When Va_In^0 (10-fold site) in Sr2In3 (Fdd2, no. 43) (in the indium-rich limit, using a cell of 30 atoms) is calculated with optB88-vdW (remark: doubtful: it includes the strain energy of another functional's geometry), the formation energy is 0.96 eV.

We ran r2SCAN+SOC on Va_Ta^0 in TaRuCo2 (I4/mmm, no. 139) (pure-element reservoirs, 32-atom supercell) (remark: doubtful: it includes the strain energy of another functional's geometry) and found that its formation energy is 4.48 eV.

When Va_Mn^0 in Li2MnZrSe4 (P2/m, no. 10) (pure-element reservoirs, 32-atom supercell) is calculated with HSE (remark: not the ground state; doubtful: it includes the strain energy of another functional's geometry), the formation energy is 3.41 eV.

When a neutral Te interstitial in AuGa5Te8 (C2) (56-atom cell, from the pure elements) is calculated with HSE (remark: doubtful: it includes the strain energy of another functional's geometry), the formation energy is 2.05 eV.

We ran GGA-PBEsol on As_i^0 in Ca8As5Se (I-4, no. 82) (pure-element reservoirs, 28-atom supercell) and found that its formation energy is 1.00 eV.

When a neutral Mg vacancy in MgYHgTl (F-43m) (32-atom cell, from the pure elements) is calculated with r2SCAN-L (remark: doubtful: it includes the strain energy of another functional's geometry), the formation energy is 0.87 eV.

When a neutral Te vacancy (next to 3 Bi and 3 Sb) in a sheet of BiSbTe3 (20-atom cell, from the pure elements) is calculated with GGA-PBEsol, the formation energy is 1.78 eV.

When a neutral In-on-Pd antisite in Pd3In (P63/mmc) (24-atom cell, Pd-rich) is calculated with LAK (remark: doubtful: it includes the strain energy of another functional's geometry), the formation energy is 1.34 eV.

When Va_As^0 in Sc5Si2As (Fmmm, no. 69) (pure-element reservoirs, 32-atom supercell) is calculated with PET-OMAD-S (machine-learned potential), the formation energy is 4.21 eV.

When Va_Ga^0 (site 6 of 6) in Ga6AlAs6Sb (R3m, no. 160) (pure-element reservoirs, 42-atom supercell) is calculated with DFT-LDA (remark: doubtful: it includes the strain energy of another functional's geometry), the formation energy is 2.32 eV.

We ran SevenNet-0 (machine-learned potential) on a neutral Nb vacancy (site 2 of 4) in Nb3As2P (Imm2) (36-atom cell, from the pure elements) and found that its formation energy is 2.05 eV.

When a neutral Te vacancy (site 2 of 2) in Y8Si3PTe4 (R-3m) (32-atom cell, from the pure elements) is calculated with r²SCAN, the formation energy is 4.28 eV.

We ran PET-OMat-S (machine-learned potential) on a neutral Se vacancy (next to 3 In and 1 Sb) in AgIn4SbSe8 (R3m) (28-atom cell, from the pure elements) and found that its formation energy is 0.93 eV.

When Va_N^0 (next to 2 Ga, 1 Mg and 1 Sn) in MgGaSnN3 (Cc, no. 9) (pure-element reservoirs, 36-atom supercell) is calculated with PET-OMat-S (machine-learned potential), the formation energy is 1.92 eV.

When Va_Mg^0 in MgCd3O4 (Cmmm, no. 65) (pure-element reservoirs, 32-atom supercell) is calculated with DFT-LDA (remark: doubtful: it includes the strain energy of another functional's geometry), the formation energy is 6.81 eV.

When Ni_Al^0 (12-fold site) in G-phase Ti6Ni7Al16 (pure-element reservoirs, 29-atom supercell) is calculated with DFT-LDA (remark: doubtful: it includes the strain energy of another functional's geometry), the formation energy is 0.45 eV.

We ran r²SCAN on Sc_Cu^0 in ScCu4Al (F-43m, no. 216) (pure-element reservoirs, 24-atom supercell) and found that its formation energy is 1.65 eV.

We ran HSE on Ru_Al^0 in TiNb2Ru4Al (R-3m, no. 166) (pure-element reservoirs, 32-atom supercell) (remark: doubtful: it includes the strain energy of another functional's geometry) and found that its formation energy is 2.83 eV.

We ran r²SCAN on a neutral Y vacancy in YScTl2Te4 (P2/m) (32-atom cell, from the pure elements) and found that its formation energy is 6.15 eV.

When C_i^0 in SrMgCu2 (P63/mmc, no. 194) (pure-element reservoirs, 32-atom supercell) is calculated with HSE (remark: doubtful: it includes the strain energy of another functional's geometry), the formation energy is 2.24 eV.

When Hf_Pd^0 (12-fold site) in Hf3Pd4 (R-3, no. 148) (in the hafnium-rich limit, using a cell of 28 atoms) is calculated with r²SCAN, the formation energy is 1.32 eV.

We ran PET-OMat-S (machine-learned potential) on Va_Sn^0 in Pt9InSn2 (P4/mmm, no. 123) (pure-element reservoirs, 24-atom supercell) and found that its formation energy is 2.59 eV.

When a neutral P vacancy (site 1 of 2) in In4P3As (P-4m2) (32-atom cell, from the pure elements) is calculated with HSE (remark: doubtful: it includes the strain energy of another functional's geometry), the formation energy is 2.89 eV.

We ran GGA-PBEsol on a neutral Rh vacancy (site 1 of 4) in Ti2Rh9Cu (P4/mmm) (48-atom cell, from the pure elements) and found that its formation energy is 2.17 eV.